Calculated properties

With HSE06 on r2SCAN geometries, we obtain for a Zn atom (neighbours O at 1.93, 1.96, 2.00 and 2.02 Å; nearest metal Ga at 3.18 Å; 4.7 Å from the defect) at an O vacancy holding one H (charge 0; as H on metal; the missing O was bonded to 2 Ga and 1 Zn; nearest metals Zn at 1.7 Å, Ga at 2.1 Å, Ga at 2.5 Å, Ga at 3.0 Å and Ga at 3.2 Å) in non-crystalline Ga-Zn oxide of metal composition Ga:Zn = 2:1 (remark: not checked against measurements; a learned potential made the glass; it may ionize in a larger cell; the isotropic part lacks core polarization; this form is never the stable one in HSE06) an isotropic ⁶⁷Zn hyperfine coupling of 11.2 MHz, a principal ⁶⁷Zn hyperfine value (smallest in size) of 10.7 MHz, a principal ⁶⁷Zn hyperfine value (middle in size) of 10.9 MHz and a principal ⁶⁷Zn hyperfine value (largest in size) of 11.9 MHz.
With HSE06, we obtain for interstitial H next to a Si dopant on an Al site in theta-Al$_{2}$O$_{3}$ (C2/m) (charge +1, spin 1/2, on the Al site with 4 O at a mean 1.77 Å, about C1 symmetry) (remark: this charge is never the stable one) a net spin on all the Al atoms of 0.05 electrons, a net spin on all the H atoms of 0.47 electrons, a net spin on all the O atoms of 0.43 electrons and a net spin on all the Si atoms of 0.05 electrons.
Calculations on an unsupported (111) film with a thickness of 0.69 nm, made of Al (Fm$\bar{3}$m) (3 atomic layers, with 7.3 Cl atoms/nm² adsorbed in an ordered layer on the top face, 300 K, current along [1-21]) with PBEsol on rescaled r2SCAN geometries (remark: not checked against measurements; partly reconstructed from the ideal cut; the adsorbed atoms are so close that they probably repel and overlap) yield a ratio to the clean film's ballistic conductance (along the same crystal direction) of 1.07.
With harmonic transition-state theory on optB88-vdW//rev-vdW-DF2, we obtain for fluorine-assisted abstraction H$_{2}$O* + F* → HF* + OH* on Ir(211) precovered with 12.8 F per nm² (1.09 nm² cell) (remark: the same calculation in rev-vdW-DF2 missed its lab check on clean surfaces' barriers; the layer rearranges into a higher form than its reference, and a lower one may exist; an adsorbed state may be short-lived) a log10 of the backward rate constant in s⁻¹ (300 °C, per site at unit coverages) of 13.1.
With r2SCAN+rVV10 with HSE06 band edges, we obtain for a Ti dopant on a Sb site in BiSbTe$_{3}$ (P2/m) (an ordered alloy, with the pure elements as reservoirs) (remark: an unsure finite-size correction; not checked against measurements) a formation energy with Fermi level in mid gap of -1.44 eV and a most stable charge with Fermi level in mid gap of 1 e.
Calculations on a Si atom (bonded to 3 H and Si, and to O and Hf of the surface) of intact adsorbed Si2H6 on bare monoclinic HfO2(001) (coverage 0.95 per nm²) with HSE06 ΔSCF on r2SCAN+rVV10 geometries (remark: not checked against measurements; the surface is metastable, as it has a lower form; at best metastable, as a reacted form is lower; a bond of the surface opens) yield a core-level Si 2p3/2 binding-energy shift (relative to Si bonded to 3 H and Si in gaseous Si2H6) of 0.44 eV.
With r²SCAN, we obtain for C on O's site near the interface of amorphous SiO2 on amorphous InGaZnO4 (model 2) (6.6 Å into the amorphous InGaZnO4 from interface 1) (remark: one site in one model; one charge is only metastable; the glass itself may hold the carrier; includes a wider rearrangement of the stack; an unsure charge correction; the same calculation in HSE06 missed its lab check) a transition level above valence band of amorphous InGaZnO4 (+6/+4) of 1.61 eV.
With optB88-vdW//rev-vdW-DF2, we obtain for the elementary step Si$_{3}$H$_{8}$(ads) + I(ads) → SiH$_{3}$SiH$_{2}$SiH$_{2}$(ads) + HI(ads) on Si-terminated Mo$_{3}$Si(110) at a precoverage of 5.9 I nm⁻² (1.35 nm² cell) (remark: the same calculation in rev-vdW-DF2 missed its lab check on clean surfaces' barriers; the layer rearranges into a higher form than its reference, and a lower one may exist) a reverse activation barrier from the separately adsorbed products of 1.53 eV.
With a mean-field microkinetic model on rev-vdW-DF2 (worse than guessing on published processes), we obtain for TaN thermal ALD with an AB sequence of TaF5 and (CH3)2NNH2 on N-terminated ε-TaN(10-11) (doses: 10 Pa for 2 s then 100 Pa for 10 s, with 5 s purges) (remark: this model missed its lab check; the model lacks some of a nitride's states, so a lack of growth may be false; no growth of TaN; that may be false, as this functional puts deposition too far uphill) a net N growth per cycle (100 °C) of 0.00 atoms/nm² and a net Ta growth per cycle (100 °C) of 0.00 atoms/nm².
With TASK on r2SCAN geometries, we obtain for BAs (space group F-43m) doped with S to 2.3×10²¹ cm⁻³ (6.25% substitution of As) (periodic array of neutral dopants, at the undoped r2SCAN lattice, no spin-orbit coupling) (remark: the same calculation in HSE06 missed its lab check; the Fermi level is uncertain) a Fermi level above the valence band edge of 2.005 eV.
With r2SCAN ΔSCF on HSE06 geometries, we obtain for a Si atom (bonded to 1 H at 1.47 Å and 3 O at 1.62 to 1.63 Å; bonded to the added H; 2.6 Å into the amorphous SiO2 from the interface) at interstitial H (charge -1; 3.8 Å into the amorphous SiO2 from the interface) in a stack of amorphous Al2O3 on amorphous SiO2 (remark: atoms' shifts narrowly missed their lab check; one small model of the interface; atoms move off their sites; the frozen core made Si's shifts 12% too large in test molecules) a core-level Si 2p binding-energy shift (relative to the mean line inside the amorphous SiO2 without the defect) of -1.29 eV.
With HSE06 ΔSCF, we obtain for a Si atom (bonded to 3 Si at 2.36 to 2.50 Å; 2.0 Å from the defect's centre; 7.8 Å into the Si from the other interface) at a Si vacancy (charge 0; 7.5 Å into the Si from the interface) in a stack of epi-Si$_{0.75}$Ge$_{0.25}$ on (001) Si with no strain relaxation (remark: atoms' shifts narrowly missed their lab check; one small model of the interface; the frozen core made Si's shifts 12% too large in test molecules; includes this model's interface dipole) a core-level Si 2p binding-energy shift (relative to the mean line inside the Si0.75Ge0.25 without the defect) of 0.05 eV.
With rev-vdW-DF2, we obtain for Zr(cyclo[C(CH2)CHCHCHCH])(CH3O)(MeCp)(CH3) adsorbed on Al-terminated D023-ZrAl3(110) a net Bader charge on the adsorbate of -0.97 e, a work function change on adsorption (one adsorbate per 2.45 nm²) of -0.66 eV and a highest harmonic wavenumber of the adsorbate of 3149 cm-1.
With binary-encounter-Bethe (BEB) theory on G0W0 levels//ωB97X-D3(BJ), we obtain for gaseous PdCpH (name: (cyclopentadienyl)hydridopalladium) (remark: not checked against measurements) a total electron-impact ionization cross section at 50 eV of 18.7 Å², a total electron-impact ionization cross section at 70 eV of 19.6 Å², a total electron-impact ionization cross section at 100 eV of 19.1 Å², a total electron-impact ionization cross section at 200 eV of 15.3 Å², a total electron-impact ionization cross section at 500 eV of 9.07 Å² and a total electron-impact ionization cross section at 1000 eV of 5.53 Å².
Calculations on water attack on cluster-modeled In$_{2}$O$_{3}$ (In(OH)F(H$_{2}$O)-OIn(OH)$_{2}$(H$_{2}$O)) with In-O bond rupture in aqueous solution (3 further explicit waters, in pure water, hydrolysis) with ωB97M-V/C-PCM//B3LYP-D4 (remark: this method missed its lab check; the metal has fewer neighbors than in many solids, so may react far more easily than its film; the metal may hold too few waters; ωB97M-V's barriers on metals are below measured ones; forms with a further bridge, which can be much lower, were left out) yield a Gibbs energy barrier at 25 °C (largest rise from the reactants or any minimum reached first) of 39.1 kJ/mol and a log10 of the Eyring rate per bond in s⁻¹ (25 °C, in pure water) of 5.9.
Calculations on gaseous ZnBr2 (name: zinc dibromide) with G0W0@ωB97X-D3(BJ)//ωB97X-D3(BJ) yield a binding energy of occupied level 1 (counted from the highest, with levels of like energy grouped) of 10.9 eV.